r²SCAN + Landauer transport predicts that (111)-twinned MnP-type NiSi with Ni replaced by Mn at the twin boundary (solute concentration per unit boundary area: 2.63 nm⁻²) (remark: this method missed its lab check on pure metals' clean boundaries; what a magnetic solute adds depends strongly on the functional; may not be converged) has a spin-up areal resistance of 3.19 fΩ m² and a spin-down specific resistance of 4.30 fΩ m².